Ga2AsP(001)–Zr interface by r²SCAN with HSE06 band edges (remark: this method failed a lab check: a barrier's change between two contacts on one III–V crystal; this method failed a lab check: a barrier's change between two nitrides or other such compounds on Si or Ge) => electron Schottky barrier 0.663 eV, hole Schottky barrier 1.14 eV